6H-perovskite Ba3LaRu2O9, Mössbauer hyperfine parameters of 99Ru
functional: r2SCAN
Ru isomer shift δ (vs. Ru metal): -0.06 mm/s
e²qQ for Ru: -0.78 mm/s
electric field gradient Vzz at Ru: -10.1 ×10²¹ V/m²
electric field gradient asymmetry η at the ruthenium nucleus: 0.07

CsPdRu2O8 (space group C2/m, No. 12), Mössbauer hyperfine parameters of 99Ru
functional: r2SCAN
Ru isomer shift δ (vs. Ru metal): 0.46 mm/s
e²qQ for Ru: 0.44 mm/s
electric field gradient Vzz at Ru: 5.66 ×10²¹ V/m²
electric field gradient asymmetry η at the ruthenium nucleus: 0.65

Hf3RuCu2 (space group P4/mmm), 99Ru Mössbauer spectrum
functional: r2SCAN
Ru isomer shift δ (vs. Ru metal): -0.01 mm/s
e²qQ for Ru: -0.06 mm/s
electric field gradient Vzz at Ru: -0.74 ×10²¹ V/m²
electric field gradient asymmetry η at the ruthenium nucleus: 0.00

Na3In3RuO8 (space group R-3m, No. 166), Mössbauer hyperfine parameters of 99Ru
functional: r2SCAN
Ru isomer shift δ (vs. Ru metal): -0.23 mm/s
e²qQ for Ru: 1.42 mm/s
electric field gradient Vzz at Ru: 18.3 ×10²¹ V/m²
electric field gradient asymmetry η at the ruthenium nucleus: 0.23

ZrRuPtIn (space group F-43m, No. 216), Mössbauer hyperfine parameters of 99Ru
functional: r2SCAN
Ru isomer shift δ (vs. Ru metal): -0.52 mm/s
e²qQ for Ru: 0.01 mm/s
electric field gradient Vzz at Ru: 0.065 ×10²¹ V/m²
electric field gradient asymmetry η at the ruthenium nucleus: 0.00

BaRu2O8 (space group C2/m, No. 12), Mössbauer hyperfine parameters of 99Ru
functional: r2SCAN
Ru isomer shift δ (vs. Ru metal): 0.75 mm/s
e²qQ for Ru: -0.53 mm/s
electric field gradient Vzz at Ru: -6.78 ×10²¹ V/m²
electric field gradient asymmetry η at the ruthenium nucleus: 0.56

DyRuGa3 (space group Pm-3m, No. 221), Mössbauer hyperfine parameters of 99Ru
functional: r2SCAN
Ru isomer shift δ (vs. Ru metal): -0.42 mm/s
e²qQ for Ru: 0.23 mm/s
electric field gradient Vzz at Ru: 3.00 ×10²¹ V/m²
electric field gradient asymmetry η at the ruthenium nucleus: 0.00

Ca4RuSn (space group C2/c, No. 15), Mössbauer hyperfine parameters of 99Ru
functional: r2SCAN
Ru isomer shift δ (vs. Ru metal): 0.03 mm/s
e²qQ for Ru: -0.08 mm/s
electric field gradient Vzz at Ru: -1.08 ×10²¹ V/m²
electric field gradient asymmetry η at the ruthenium nucleus: 0.71

CoRuZnGe (space group F-43m), 99Ru Mössbauer spectrum
functional: r2SCAN
Ru isomer shift δ (vs. Ru metal): -0.51 mm/s
e²qQ for Ru: 0.00 mm/s

La6RuAu2 (space group P21/c), 99Ru Mössbauer spectrum
functional: r2SCAN
Ru isomer shift δ (vs. Ru metal): 0.49 mm/s
e²qQ for Ru: 0.20 mm/s
electric field gradient Vzz at Ru: 2.57 ×10²¹ V/m²
electric field gradient asymmetry η at the ruthenium nucleus: 0.86

BaCoRuGe2 (space group I-4m2, No. 119), Mössbauer hyperfine parameters of 99Ru
functional: r2SCAN
Ru isomer shift δ (vs. Ru metal): -0.38 mm/s
e²qQ for Ru: 0.24 mm/s
electric field gradient Vzz at Ru: 3.07 ×10²¹ V/m²
electric field gradient asymmetry η at the ruthenium nucleus: 0.09

Pa2Ru6P (space group Fm-3m, No. 225), Mössbauer hyperfine parameters of 99Ru
functional: r2SCAN
Ru isomer shift δ (vs. Ru metal): -0.15 mm/s
e²qQ for Ru: -0.46 mm/s
electric field gradient Vzz at Ru: -5.96 ×10²¹ V/m²
electric field gradient asymmetry η at the ruthenium nucleus: 0.00